DFT results

DFT (PBEsol) gives a Ga atom occupying a Sn lattice site in MgCu₂SnTe₄ (I4̄2m) (1/4 substitution) a calculated ε(lowest unoccupied) − ε(highest occupied) of 0.000 eV.
DFT-LDA predicts that a Na atom occupying a Ca lattice site in CaNiO₃ (R3̄c) (1/8 substitution) has a calculated ε(lowest unoccupied) − ε(highest occupied) of 0.000 eV.